Simulation summary

## interface of Ge with GaAs₀.₀₆₂₅P₀.₆₂₅Sb₀.₃₁₂₅ on a (110) MgS substrate
HSE06 + spin-orbit coupling results
remark: this method failed a lab check: barrier for electrons
barrier height for electrons going from Ge to GaAs₀.₀₆₂₅P₀.₆₂₅Sb₀.₃₁₂₅: 0.346 eV

## I-42d SiO2(110) on I-4 ZnIn2Se4(100)
r2SCAN+rVV10 with HSE06 band edges results
barrier height for holes going from SiO₂ to ZnIn₂Se₄: -4.25 eV
barrier height for electrons going from ZnIn₂Se₄ to SiO₂: 1.76 eV

## film of PtS(101) [P4₂/mmc] on Gd₃GaO₆(110) [Cmc2₁]
r2SCAN+rVV10 with HSE06 band edges results
remark: 4f levels left out
barrier height for holes going from PtS to Gd₃GaO₆: 1.92 eV
barrier height for electrons going from Gd₃GaO₆ to PtS: -1.84 eV

## interface between crystalline MoTa and amorphous Al₂O₃, interfacial oxygen 4.5 nm⁻²
r²SCAN results
remark: a learned potential made the glass; this method failed its lab check
gate electrode EWF: 4.276 eV

## film of BaZrO₃(100) [Pm3̄m] on Sr₂In₂O₅(100) [Ima2]
r2SCAN+rVV10 results
minimum atom–atom distance between film and substrate: 1.94 Å

## largely disordered NiTa on amorphous ZrO2 with 7 O/nm² between them
r2SCAN with HSE06 band edges results
remark: a learned potential made the glass; doubtful
ΦBp: 3.95 eV

## film of Sr₃P₄(110) [Fdd2] on MgS(100) [Fm3̄m]
r2SCAN+rVV10 with HSE06 band edges results
barrier height for holes going from Sr₃P₄ to MgS: 1.91 eV
barrier height for electrons going from MgS to Sr₃P₄: -0.43 eV

## Ti(112̄0)–single-layer SnS₂ interface
r2SCAN+rVV10 results
remark: the sheet didn't stay whole
energy per unit area to separate the interface into unrelaxed slabs: 10.476 J m⁻²
sheet-to-surface distance: 0.743 Å
WF of the contact: 3.269 eV
ΔE_vac on adding the sheet: 1.895 eV

## amorphous SiO₂/largely crystalline HfO₂ with an oxide layer of Mg (dose 10.9×10¹⁴ cations/cm²)
r²SCAN results
remark: a learned potential made the glass; this method failed its lab check
threshold voltage shift ΔVth: -0.498 V
Δt (thickness added to the stack): 2.233 Å
E_form per cation w.r.t. crystalline oxide: 0.088 eV

## film of MgF₂(100) [P4₂/mnm] on Mo₂N(001) [I4₁/amd]
r2SCAN+rVV10 results
remark: this method missed its lab check
out-of-plane ε∞ of the film: 1.96

## interface of AlAs with Al₀.₀₆₂₅Ga₀.₉₃₇₅As₀.₈₁₂₅Sb₀.₁₈₇₅ on a (001) GaAs₀.₇₅Sb₀.₂₅ substrate
HSE06 + spin-orbit coupling results
barrier height for electrons going from AlAs to Al₀.₀₆₂₅Ga₀.₉₃₇₅As₀.₈₁₂₅Sb₀.₁₈₇₅: -0.205 eV
barrier height for holes going from AlAs to Al₀.₀₆₂₅Ga₀.₉₃₇₅As₀.₈₁₂₅Sb₀.₁₈₇₅: -0.695 eV
calculated bandgap of AlAs: 1.832 eV
calculated bandgap of Al₀.₀₆₂₅Ga₀.₉₃₇₅As₀.₈₁₂₅Sb₀.₁₈₇₅: 0.933 eV

## film of Ba₄As₂O(001) [I4/mmm] on Nb₂Se₉(001) [P1̄]
r2SCAN+rVV10 with HSE06 band edges results
barrier height for holes going from Ba₄As₂O to Nb₂Se₉: 0.61 eV
barrier height for electrons going from Nb₂Se₉ to Ba₄As₂O: 0.25 eV

## interface of β-Al₁.₂₅Ga₀.₇₅O₃ with β-AlGaO₃ on a (010) β-Al₁.₂₅Ga₀.₇₅O₃ substrate
a dielectric-dependent hybrid + spin-orbit coupling results
barrier height for electrons going from β-Al₁.₂₅Ga₀.₇₅O₃ to β-AlGaO₃: -0.213 eV
calculated bandgap of β-Al₁.₂₅Ga₀.₇₅O₃: 6.737 eV
calculated bandgap of β-AlGaO₃: 6.453 eV

## film of VTc(110) [Pm3̄m] on Sb₂S₃(101) [Pnma]
r2SCAN+rVV10 results
remark: this method failed a lab check: work of separation
interface separation energy: 2.95 J m⁻²

## Fe(110) on TiSi2(010) (C54 structure)
r2SCAN+rVV10 results
remark: this method failed its lab check
work of interfacial separation per unit area: 3.61 J m⁻²
metal–substrate work of adhesion Wa (not exceeding 2σ_metal): 3.61 J m⁻²
wetting angle: 74 deg

## AlGaAs₂(001)–ScB₂ interface
r2SCAN with HSE06 band edges results
remark: this method failed its lab check
ΦBn: 0.68 eV
ΦBp: 1.06 eV

## ZnS(001)–Er₃Si₅ interface
r²SCAN results
interfacial energy σ: -0.51 J m⁻²

## H-terminated diamond(111)–YIn interface
r²SCAN results
interfacial energy σ: 0.06 J m⁻²

## 3C-SiC(110)–VP₄ interface
r²SCAN results
interfacial energy σ: 1.94 J m⁻²

## AlGaN₂(101̄0)–Nb₆C₅ interface
r²SCAN results
interfacial energy σ: 1.45 J m⁻²

## Ru(0001) on BiOCl(001) (matlockite structure)
r2SCAN+rVV10 results
remark: this method failed a lab check: a work of adhesion's change between two substrates
work of interfacial separation per unit area: 0.63 J m⁻²
metal–substrate work of adhesion Wa (not exceeding 2σ_metal): 0.63 J m⁻²
wetting angle: 144 deg

## P21/c La2SiO5(010) on Pa-3 MgSe2(100)
r2SCAN+rVV10 results
interface separation energy: 0.70 J m⁻²
minimum atom–atom distance between film and substrate: 1.95 Å
interface dipole potential step ΔV: -0.98 eV

## Ca(111) on OsB2(110) (ruthenium diboride structure)
r2SCAN+rVV10 results
separation between the metal and substrate slabs: 2.00 Å

## film of AlInAs₂(100) [P4̄m2] [zincblende (110)] on SrSe(100) [Fm3̄m]
r2SCAN+rVV10 results
interface separation energy: 0.38 J m⁻²
minimum atom–atom distance between film and substrate: 2.79 Å
interface dipole potential step ΔV: 1.11 eV